According to PET-OMat-S (machine-learned potential), LuZrTi4Co6 [I4/mmm] has a GH of 45.57 GPa, a VRH Young's modulus of 123.6 GPa, a C11 of 214.4 GPa, a C12 of 113.0 GPa, a C13 of 99.26 GPa and a C33 of 242.6 GPa.